| Formula | Symmetry | Case | Method | Remark | Result | observed |
|---|---|---|---|---|---|---|
| tetragonal Fe2RuNi | P4/mmm, tetragonal | - | DFT (PBE) | not the ground state; doubtful | magnetization M 1.6 μ_B/atom | - |
| SiGe | C2/c | at 0.5 GPa | DFT (PBE) | doubtful | electron band mass 0.27 m₀ | - |
| tetragonal GeSiS4 | I-4, tetragonal | -1% biaxial strain parallel to (001) | DFT (PBEsol) | - | strain along the (001) plane normal 1.102 % | - |
| orthorhombic TiMo | Cmmm, orthorhombic | +2% [001] uniaxial strain | EAM (force field) | doubtful: it relaxed to a cell whose proportions differ from the given one's by over 8%; without LO-TO splitting | maximum zone-center phonon frequency (no LO-TO splitting) 277 cm-1 | - |
| CuAu-ordered CuInSe2 | - | +1% biaxial strain parallel to (001) | DFT (r2SCAN) | - | lowest ω_opt(Γ) (< 0 if imaginary) 41.85 cm-1 | - |
| tetragonal HfZr3O8 | P-4m2, tetragonal | -2.4% biaxial strain parallel to (001) | DFT (PBE) | - | electron band mass 0.96 m₀ | - |
| SrPbTi2O6 | I-42m | at 4 GPa | DFT (PBE) | - | theoretical bandgap 1.7 eV | Pb0.5Sr0.5TiO3 (alloy): optical gap = 3.55 eV (film) |
| trigonal MnFeTe2 | P-3m1, trigonal | - | PET-OMat-S (machine-learned potential) | - | mean atomic volume 19 Å3/atom | - |